DFT results

[r2SCAN+rVV10] Cs3La2PuSe6 (C2/m): Cs 5p electron count per atom (filled states) = 6.0, centroid of the occupied Cs 5p PDOS (E_VBM = 0) = -8.91 eV, La 5d electron count per atom (filled states) = 1.7, La 4f electron count per atom (filled states) = 0.2, centroid of the occupied La 4f PDOS (E_VBM = 0) = -1.60 eV, Pu 6d electron count per atom (filled states) = 2.0
[r2SCAN meta-GGA] RbCr(SeO4)2 (P-3): Rb 4p electron count per atom (filled states) = 6.0, centroid of the occupied Rb 4p PDOS (E_VBM = 0) = -8.87 eV, Cr 3d electron count per atom (filled states) = 4.0, centroid of the occupied Cr 3d PDOS (E_VBM = 0) = -1.98 eV, Se 4p electron count per atom (filled states) = 1.4, centroid of the occupied Se 4p PDOS (E_VBM = 0) = -6.48 eV
[r2SCAN meta-GGA] YCoZn (Pnma): Y 4d electron count per atom (filled states) = 2.4, centre of gravity of the occupied Y 4d states with respect to the Fermi energy = -2.00 eV, Co 3d electron count per atom (filled states) = 7.9, centre of gravity of the occupied Co 3d states with respect to the Fermi energy = -1.90 eV, Zn 3d electron count per atom (filled states) = 9.9, centre of gravity of the occupied Zn 3d states with respect to the Fermi energy = -7.22 eV
[r2SCAN meta-GGA] Ti2IrZn (Cmcm): Ti 3d electron count per atom (filled states) = 3.0, centre of gravity of the occupied Ti 3d states with respect to the Fermi energy = -2.43 eV, Ir 5d electron count per atom (filled states) = 8.0, centre of gravity of the occupied Ir 5d states with respect to the Fermi energy = -3.94 eV, Zn 3d electron count per atom (filled states) = 9.9, centre of gravity of the occupied Zn 3d states with respect to the Fermi energy = -7.91 eV
[r2SCAN meta-GGA] BaAgAl (C2/m): Ba 5p electron count per atom (filled states) = 6.0, centre of gravity of the occupied Ba 5p states with respect to the Fermi energy = -14.09 eV, Ag 4d electron count per atom (filled states) = 9.8, centre of gravity of the occupied Ag 4d states with respect to the Fermi energy = -5.11 eV, Al 3p electron count per atom (filled states) = 2.8, centre of gravity of the occupied Al 3p states with respect to the Fermi energy = -2.10 eV
[r2SCAN+rVV10] C4H10Al3FNO13P3 (P-1): C 2p electron count per atom (filled states) = 2.8, centroid of the occupied C 2p PDOS (E_VBM = 0) = -4.93 eV, P 3p electron count per atom (filled states) = 1.1, centroid of the occupied P 3p PDOS (E_VBM = 0) = -5.91 eV, O 2p electron count per atom (filled states) = 5.1, centroid of the occupied O 2p PDOS (E_VBM = 0) = -3.47 eV
[r2SCAN+rVV10] Cs6AuCl5 (C2/m): Cs 5p electron count per atom (filled states) = 6.0, centroid of the occupied Cs 5p PDOS (E_VBM = 0) = -7.14 eV, Au 5d electron count per atom (filled states) = 10, centroid of the occupied Au 5d PDOS (E_VBM = 0) = -1.02 eV, Cl 3p electron count per atom (filled states) = 5.8, centroid of the occupied Cl 3p PDOS (E_VBM = 0) = -1.57 eV
[r2SCAN meta-GGA] Tl8Bi (I4/mmm): Tl 6s electron count per atom (filled states) = 1.6, centre of gravity of the occupied Tl 6s states with respect to the Fermi energy = -5.71 eV, Tl 6p electron count per atom (filled states) = 1.4, centre of gravity of the occupied Tl 6p states with respect to the Fermi energy = -3.27 eV, Bi 6s electron count per atom (filled states) = 1.8, centre of gravity of the occupied Bi 6s states with respect to the Fermi energy = -10.45 eV